First-principles data

| Crystal | Space group | Case | Method | Result |
|---|---|---|---|---|
| InGaSSe | - | two-dimensional crystal, -1% uniaxial strain along a shortest lattice vector | GGA-PBE | hole effective mass (harmonic mean over directions) 0.293 m_e; energy relative to the unstrained structure 0.703 meV/atom; σ_2D (uniaxial, tensile positive) -0.586 N/m |
| PtNiSi2 | Pmn21 | +1.5% uniaxial strain along [010] | GGA-PBE | N(E) within ~0.2 eV of E_F 0.275 states/eV per atom |